When a struck Al lattice atom in AlF$_{3}$ (aluminum fluoride) (176-atom α-AlF$_{3}$ supercell at 0 K, 6-fold F-coordinated recoil atom, v ∥ [1 -0.14 -0.86 -0.18], 22° to the nearest bond, b = 0.5 Å for the F atom 4.1 Å ahead) is calculated with r²SCAN molecular dynamics (remark: not checked against measurements), the E$_{d}$ (any lasting lattice damage) is 53.8 eV and the E$_{d}$ (Frenkel defect, not necessarily of the primary knock-on atom) is 53.8 eV.

When a struck Te lattice atom in Sb$_{2}$Te$_{3}$ (antimony telluride) (tetradymite structure, 6-fold coordinated by Sb, 140-atom supercell at 0 K, r2SCAN+rVV10 lattice constants, recoil ~3° from [11$\bar{2}$0] and 45° from a bond direction, impact parameter 0.2 Å with the Te atom 4.3 Å ahead) is calculated with r²SCAN molecular dynamics (remark: not checked against measurements; may depend on the cell's size, as an interstitial ended nearer an image of its vacancy), the E$_{d}$ (any lasting lattice damage) is 21.6 eV and the E$_{d}$ (Frenkel defect, not necessarily of the primary knock-on atom) is 21.6 eV.

When a recoiling S atom in WS2 (2H polytype, bonded to 3 W, 150-atom cell at 0 K, at r2SCAN+rVV10's lattice, kicked along [-1 0.24 0.76 0.03], 38° from pointing at a bonded neighbour, on a line that passes 0.9 Å from the S atom 3.0 Å ahead) is calculated with r²SCAN molecular dynamics (remark: not checked against measurements), the E$_{d}$ (any lasting lattice damage) is 19.7 eV and the E$_{d}$ (Frenkel defect, not necessarily of the primary knock-on atom) is 19.7 eV.